{"compound": "Zn₄Se₃S", "space_group": "No. 160", "method": "HSE06", "formation energy per atom [eV/atom]": -0.89}
{"compound": "SrTi₅O₁₁", "space_group": "No. 14", "method": "r2SCANh", "formation energy per atom [eV/atom]": -3.39}
{"compound": "η-W₃Co₃N", "method": "r2SCAN", "formation energy per atom [eV/atom]": -0.06}
{"compound": "Na₂BaSi₂O₆", "space_group": "No. 4", "method": "r2SCAN", "formation energy per atom [eV/atom]": -2.86}
{"compound": "Au₃Cd₅", "space_group": "No. 140", "method": "r2SCAN", "formation energy per atom [eV/atom]": -0.21}
{"compound": "SnGeTe₂", "space_group": "No. 6", "method": "r2SCAN+rVV10", "formation energy per atom [eV/atom]": -0.14}
{"compound": "V₂₅O₃₂", "space_group": "No. 1", "method": "r2SCAN+U", "formation energy per atom [eV/atom]": -2.36}
{"compound": "Ca₂LaRh", "space_group": "No. 62", "method": "r2SCAN", "formation energy per atom [eV/atom]": -0.41}
{"compound": "Li₆Mg₃Tl", "space_group": "No. 11", "method": "r2SCAN", "formation energy per atom [eV/atom]": -0.11}
{"compound": "Sr2ZnIrO6", "space_group": "I4/m", "method": "r2SCAN", "formation energy per atom [eV/atom]": -2.02}
{"compound": "Ta₅W₄", "space_group": "No. 139", "method": "r2SCAN", "formation energy per atom [eV/atom]": -0.09}
{"compound": "Lu₂Te₃", "space_group": "No. 70", "method": "r2SCAN", "formation energy per atom [eV/atom]": -1.56}
{"compound": "Ti₅Tc₃", "space_group": "No. 123", "method": "r2SCAN", "formation energy per atom [eV/atom]": -0.44}
{"compound": "CaHg₅In₂", "space_group": "No. 139", "method": "r2SCAN", "formation energy per atom [eV/atom]": -0.23}
{"compound": "stannite-type CuZn₂InS₄", "method": "r2SCAN+rVV10", "formation energy per atom [eV/atom]": -0.80}
{"compound": "Y4BS3", "space_group": "Cmmm", "method": "r2SCAN", "formation energy per atom [eV/atom]": -1.88}